GGA-PBEsol gives a nearest-neighbor V_W–Ru_W pair in α-W (most stable configuration on the diffusion path) (remark: this method missed its lab check) an Ω_rel of -7.6 Å^3. RPBE predicts that Zr_Ni in fcc Ni (remark: this method missed its lab check) has an Ω_rel of 9.9 Å^3, a strain derivative of the formation energy under tensile biaxial strain in the (111) plane of -157 meV/% and a strain derivative of the defect formation energy under uniaxial tension along [100] of -32 meV/%. GGA-PBEsol gives C_i in MnP-type NiSi (#62) (most stable configuration on the diffusion path) (remark: a rival form or path lies close; not checked against measurements) an Ω_rel of 9.2 Å^3. HSE06 predicts that Al_i in α-GaN (most stable configuration on the diffusion path) (remark: not checked against measurements) has a relaxation volume of the defect with charge +3, electron chemical potential at the VBM of 12.2 Å^3 and a trace of the relaxation volume tensor for q = +3, EF at the CBM of 30.5 Å^3. DD-r2SCAN predicts that Mg_Ge in diamond-cubic Ge (#227) (most stable geometry for each charge state) has a relaxation volume of the defect with charge -1, electron chemical potential at the VBM of 11.0 Å^3, a trace of the relaxation volume tensor for q = -1, EF at the CBM of 3.3 Å^3, a sensitivity of the defect formation energy to biaxial tensile strain in the (001) plane, charge state -1, electron chemical potential at the VBM of -66 meV/%, a strain derivative of the defect formation energy for uniaxial stress along [110] (tensile strain positive), charge state -1, EF at the VBM, minimum over defect orientations of -56 meV/% and an upper limit over orientations of the formation energy vs. tensile strain slope, uniaxial stress along [110], charge -1, Fermi energy at the valence band edge of -9 meV/%. HSE06 predicts that a nearest-neighbor Si_Al–Si_Al pair in wurtzite AlN (most stable geometry for each charge state) (remark: the pair may not be bound; not checked against measurements) has a relaxation volume of the defect with charge +2, electron chemical potential at the VBM of -6.2 Å^3, a trace of the relaxation volume tensor for q = +2, EF at the CBM of 7.8 Å^3, a sensitivity of the defect formation energy to biaxial tensile strain in the (001) plane, charge state +2, electron chemical potential at the VBM of 330 meV/%, a strain derivative of the defect formation energy for uniaxial stress along [100] (tensile strain positive), charge state +2, EF at the VBM, minimum over defect orientations of 117 meV/% and an upper limit over orientations of the formation energy vs. tensile strain slope, uniaxial stress along [100], charge +2, Fermi energy at the valence band edge of 118 meV/%. r²SCAN predicts that V_Si in fluorite-type CoSi2 (#225) (remark: not checked against measurements) has an Ω_rel of -4.8 Å^3, a strain derivative of the formation energy under tensile biaxial strain in the (001) plane of 47 meV/% and a strain derivative of the defect formation energy under uniaxial tension along [100] of 15 meV/%. r²SCAN gives interstitial C in PtAl2 (Fm-3m) (most stable site, C next to 1 Pt and 4 Al, host Pt displaced off the lattice sites) (remark: rough, from a coarse k-mesh) an Ω_rel of 9.8 Å^3. GGA-PBEsol predicts that W_i in C (#227) (most stable configuration on the diffusion path) (remark: a rival form or path lies close; the same calculation in r2SCAN missed its lab check) has a relaxation volume in charge state 0 of 23.4 Å^3. r²SCAN predicts that Ru_Si in RuSi (#221) has a ΔV_rel, 108-site supercell of 3.3 Å^3 and a Bader charge of the Ru antisite atom of -0.06 e. r²SCAN predicts that I migration by the interstitial mechanism in TiN (Fm-3m) (at rest I takes a site of N and pushes that atom out, at the highest saddle for diffusion in three dimensions, I next to 3 N and 3 Ti, host N/Ti displaced off the lattice sites) (remark: rough, from a coarse k-mesh) has an Ω_rel of 38.3 Å^3. HSE06 predicts that Ru_i in monoclinic ZrO2 (#14) (most stable configuration on the diffusion path) (remark: a rival form or path lies close; not checked against measurements) has a relaxation volume of the defect with charge +1, electron chemical potential at the VBM of 8.6 Å^3 and a trace of the relaxation volume tensor for q = +1, EF at the CBM of 8.1 Å^3. HSE06 gives a nearest-neighbor V_Si–F_C pair in 4H-SiC (#186) (most stable geometry for each charge state) (remark: not checked against measurements) a relaxation volume of the defect with charge +1, electron chemical potential at the VBM of 3.1 Å^3, a trace of the relaxation volume tensor for q = +1, EF at the CBM of 3.5 Å^3, a sensitivity of the defect formation energy to biaxial tensile strain in the (001) plane, charge state +1, electron chemical potential at the VBM of -98 meV/%, a strain derivative of the defect formation energy for uniaxial stress along [100] (tensile strain positive), charge state +1, EF at the VBM, minimum over defect orientations of -58 meV/% and an upper limit over orientations of the formation energy vs. tensile strain slope, uniaxial stress along [100], charge +1, Fermi energy at the valence band edge of -1 meV/%. HSE06 gives Cr on Hf's site in monoclinic HfO2 (P21/c) (in its lowest form at each charge) (remark: not checked against measurements) a relaxation volume of the defect with charge -1, electron chemical potential at the VBM of -2.4 Å^3 and a trace of the relaxation volume tensor for q = -1, EF at the CBM of -2.5 Å^3. HSE06 predicts that F on O's site next to a vacancy of Si in HfSiO4 (I41/amd) (in its lowest form at each charge) (remark: not checked against measurements) has a relaxation volume of the defect with charge -3, electron chemical potential at the VBM of 10.1 Å^3, a trace of the relaxation volume tensor for q = -3, EF at the CBM of -1.7 Å^3, a sensitivity of the defect formation energy to biaxial tensile strain in the (001) plane, charge state -3, electron chemical potential at the VBM of -127 meV/%, a strain derivative of the defect formation energy for uniaxial stress along [100] (tensile strain positive), charge state -3, EF at the VBM, minimum over defect orientations of -71 meV/% and an upper limit over orientations of the formation energy vs. tensile strain slope, uniaxial stress along [100], charge -3, Fermi energy at the valence band edge of -50 meV/%. r²SCAN gives Cr_Mo in Mo (#229) a ΔV_rel, 216-site supercell of -3.9 Å^3, a d_min(defect–Mo) of 2.70 angstrom and a Bader charge of the Cr defect atom of 0.25 e. r²SCAN predicts that W_Mo in Mo3Si (#223) has a ΔV_rel, 216-site supercell of 0.4 Å^3, a d_min(defect–Mo) of 2.46 angstrom and a Bader charge of the W defect atom of 0.09 e. r²SCAN gives Be on Ni's site in NiSi2 (Fm-3m) (remark: not checked against measurements) an Ω_rel of 1.5 Å^3, a strain derivative of the formation energy under tensile biaxial strain in the (001) plane of -10 meV/% and a strain derivative of the defect formation energy under uniaxial tension along [100] of -3 meV/%. DD-r2SCAN gives a nearest-neighbor V_Si–P_Ge pair in zinc blende SiGe (chemically ordered alloy, most stable configuration at every charge state) (remark: not checked against measurements) a relaxation volume of the defect with charge +1, electron chemical potential at the VBM of -13.3 Å^3, a trace of the relaxation volume tensor for q = +1, EF at the CBM of -16.0 Å^3, a lowest (most negative or least positive) strain derivative of the formation energy among defect orientations, (001) biaxial tension, charge state +1, Fermi level at the valence band maximum of 93 meV/%, an upper bound over defect orientations of the formation energy change per unit tensile biaxial strain in the (001) plane, charge +1, Fermi level at VBM of 93 meV/%, a strain derivative of the defect formation energy for uniaxial stress along [110] (tensile strain positive), charge state +1, EF at the VBM, minimum over defect orientations of -21 meV/% and an upper limit over orientations of the formation energy vs. tensile strain slope, uniaxial stress along [110], charge +1, Fermi energy at the valence band edge of 111 meV/%. GGA-PBEsol gives Au_Mo in alpha-MoSi2 (#139) (remark: not checked against measurements) an Ω_rel of 6.1 Å^3, a strain derivative of the formation energy under tensile biaxial strain in the (001) plane of -192 meV/% and a strain derivative of the defect formation energy under uniaxial tension along [100] of -71 meV/%. HSE06 predicts that C on As's site next to a vacancy of As in zinc-blende GaAs (F-43m) (in its lowest form at each charge) (remark: the pair may not be bound) has a relaxation volume of the defect with charge -2, electron chemical potential at the VBM of -49.4 Å^3, a trace of the relaxation volume tensor for q = -2, EF at the CBM of -86.9 Å^3, a lowest (most negative or least positive) strain derivative of the formation energy among defect orientations, (001) biaxial tension, charge state -2, Fermi level at the valence band maximum of 158 meV/%, an upper bound over defect orientations of the formation energy change per unit tensile biaxial strain in the (001) plane, charge -2, Fermi level at VBM of 434 meV/%, a strain derivative of the defect formation energy for uniaxial stress along [110] (tensile strain positive), charge state -2, EF at the VBM, minimum over defect orientations of 71 meV/% and an upper limit over orientations of the formation energy vs. tensile strain slope, uniaxial stress along [110], charge -2, Fermi energy at the valence band edge of 221 meV/%. HSE06 gives Pb_Si in β-Si3N4 (most stable geometry for each charge state) (remark: not checked against measurements) a relaxation volume of the defect with charge -2, electron chemical potential at the VBM of 11.8 Å^3, a trace of the relaxation volume tensor for q = -2, EF at the CBM of 7.4 Å^3, a sensitivity of the defect formation energy to biaxial tensile strain in the (001) plane, charge state -2, electron chemical potential at the VBM of -397 meV/%, a strain derivative of the defect formation energy for uniaxial stress along [100] (tensile strain positive), charge state -2, EF at the VBM, minimum over defect orientations of -278 meV/% and an upper limit over orientations of the formation energy vs. tensile strain slope, uniaxial stress along [100], charge -2, Fermi energy at the valence band edge of 35 meV/%. DD-r2SCAN predicts that Zr_i in c-Si (most stable geometry for each charge state) (remark: the spin is unsure) has a relaxation volume of the defect with charge +1, electron chemical potential at the VBM of 16.3 Å^3, a trace of the relaxation volume tensor for q = +1, EF at the CBM of 13.5 Å^3, a sensitivity of the defect formation energy to biaxial tensile strain in the (001) plane, charge state +1, electron chemical potential at the VBM of -127 meV/% and a formation energy change per unit tensile strain under [110] uniaxial stress, q = +1, EF at the valence band maximum of -59 meV/%. r²SCAN predicts that Ru_Al in Al3Zr (#139) (Al sublattice 4d, Strukturbericht D0_23) has a ΔV_rel, 200-site supercell of -2.1 Å^3, a d_min(defect–Al) of 2.74 angstrom and a Bader charge of the Ru defect atom of -2.46 e.